formula	symmetry	functional	ħω_p [eV]	Fermi velocity v$_{F}$ (rms) [×10⁵ m/s]	ρ$_{0λ}$ product [×10⁻¹⁶ Ω m²]	lowest free-carrier plasma energy [eV]	maximum plasma frequency [eV]	ρλ product along the best axis [×10⁻¹⁶ Ω m²]
Sr$_{2}$Pt$_{6}$SiB	R-3m	DFT-r2SCAN	3.43	6.13	27.4	2.90	3.66	24.3